When intermetallic ScMoCrMn3 [P6_3mc, No. 186] is calculated with r2SCAN, the largest atomic moment is 3.11 μB, the magnetisation is 0.00 T and the size of the spin polarisation at Fermi level is 0.00 %. We ran PBEsol on Ti5Mn4 [I4/mmm] (remark: the magnetic order is undecided) and found that its largest atomic moment is 0.73 μB, its magnetisation is 0.00 T, its size of the spin polarisation at Fermi level is 0.00 % and its lead of parallel spins over the best other order is -1 meV per magnetic atom. When Cu3NiO6 [Ibca] is calculated with r²SCAN+U, the largest atomic moment is 1.20 μB, the magnetisation is 0.11 T and the size of the spin polarisation at Fermi level is 24 %. We ran r2SCAN on intermetallic Ni4Pd13Sn3 [Imma, No. 74] (remark: the magnetic order is undecided) and found that its largest atomic moment is 1.05 μB, its magnetisation is 0.18 T, its size of the spin polarisation at Fermi level is 58 % and its lead of parallel spins over the best other order is 0.0 meV per magnetic atom. We ran r2SCAN on NaMoSi2O6 [P-1, No. 2] and found that its largest atomic moment is 0.57 μB and its magnetisation is 0.11 T. We ran r²SCAN+rVV10 on CuIn2GeO6 [Pnma, No. 62] and found that its largest atomic moment is 0.66 μB, its magnetisation is 0.00 T and its lead of parallel spins over the best other order is -9 meV per magnetic atom. We ran r²SCAN+rVV10 on NbV2Se6 [P-31m] and found that its largest atomic moment is 1.49 μB, its magnetisation is 0.19 T and its size of the spin polarisation at Fermi level is 80 %. When Sr2Fe3PoO6 [I-42m] is calculated with r2SCAN, the largest atomic moment is 3.48 μB, the magnetisation is 0.00 T and the lead of parallel spins over the best other order is -474 meV per magnetic atom. When the manganese aluminum tin germanide Mn4AlSnGe [P4/nmm, No. 129] is calculated with r2SCAN (remark: the magnetic order is undecided), the largest atomic moment is 3.95 μB, the magnetisation is 0.77 T, the size of the spin polarisation at Fermi level is 25 % and the lead of parallel spins over the best other order is -71 meV per magnetic atom. We ran r²SCAN+U+rVV10 on ordered MnSn0.5Si0.5O3 [P2_1/c, No. 14] and found that its largest atomic moment is 4.16 μB, its magnetisation is 0.00 T and its lead of parallel spins over the best other order is -30 meV per magnetic atom. When the lithium calcium nickel oxide LiCa6Ni3O12 [R-3, No. 148] is calculated with r2SCAN, the largest atomic moment is 1.88 μB, the magnetisation is 0.00 T and the lead of parallel spins over the best other order is -4 meV per magnetic atom. When the scandium chromium molybdenum nitride Sc2CrMoN4 [C2, No. 5] is calculated with r2SCAN, the largest atomic moment is 2.35 μB, the magnetisation is 0.00 T and the lead of parallel spins over the best other order is -47 meV per magnetic atom. We ran r2SCAN on intermetallic LiMnOs3 [P-1, No. 2] and found that its largest atomic moment is 3.70 μB, its magnetisation is 0.00 T, its size of the spin polarisation at Fermi level is 0.00 % and its lead of parallel spins over the best other order is -226 meV per magnetic atom. When the manganese beryllium boride Mn3BeB16 [P2/m, No. 10] is calculated with r2SCAN (remark: the magnetic order is undecided), the largest atomic moment is 0.78 μB, the magnetisation is 0.00 T, the size of the spin polarisation at Fermi level is 0.00 % and the lead of parallel spins over the best other order is -2 meV per magnetic atom. When BiTiSiO5 [P21/c] is calculated with r²SCAN+U+rVV10, the largest atomic moment is 0.68 μB, the magnetisation is 0.00 T and the lead of parallel spins over the best other order is -1 meV per magnetic atom. When the iron oxide Fe11O16 [Pm, No. 6] is calculated with HSE06, the largest atomic moment is 3.95 μB, the magnetisation is 0.94 T and the lead of parallel spins over the best other order is -167 meV per magnetic atom.